Simulation summary

L12 FePt3, ε = +3% along [110], all other strain components zero
functional: DFT (r2SCAN)
remark: not the ground state
minimum optical phonon frequency ω_min at the Γ point (imaginary modes negative): 84.92 cm^-1

Zn3SnTe4 (I-42m, tetragonal)
functional: DFT-PBEsol
minimum optical phonon frequency ω_min at the Γ point (imaginary modes negative): 23.30 cm^-1